{"compound": "PtS2/HfSe2 bilayer", "method": "r2SCAN+rVV10 with HSE06 band edges", "remark": "this method failed a lab check: barrier for holes", "hole barrier from the lower sheet into the upper [eV]": 1.00}